Simulation summary

Calculations on GeF4 in I4/mmm with PBE+D3(BJ) (remark: without LO-TO splitting) yield a highest-frequency Γ mode without LO–TO splitting of 752 cm-1. With TPSS, we obtain for fluorite-type ScH2 in Fm-3m (+1% biaxial strain in the (001) plane) a calculated band gap E_g of 0.0 eV. With GGA-PBEsol, we obtain for Ti5Mo2C3N4 in Cm (+1.5% biaxial strain in the (001) plane) an average volume per atom of 10 Å³/atom. Calculations on monoclinic ZrSi5C5Sn in Cm with GGA-PBE yield an average volume per atom of 13 Å³/atom. Calculations on rhombohedral V2Nb3CN4 in R-3m with GGA-PBE yield a D(E) averaged from about 0.2 eV below to about 0.2 eV above E_F of 0.552 states/eV per atom. Calculations on tetragonal ZrBa2Te4 in I4/mmm with r²SCAN (remark: doubtful) yield a D(E) averaged from about 0.2 eV below to about 0.2 eV above E_F of 0.076 states/eV per atom. Calculations on orthorhombic Co2PtSi6 in Immm with r²SCAN yield a D(E) averaged from about 0.2 eV below to about 0.2 eV above E_F of 0.275 states/eV per atom. Calculations on rhombohedral Ti3Lu4O12 in R-3 (at 4 GPa) with MACE-MPA-0 (machine-learned potential) yield an average volume per atom of 11 Å³/atom.